Calculated properties

r²SCAN+rVV10 run on CsCu2Cl3 (Cmcm) finished: magnetic moment per atom = 0.00 μB per atom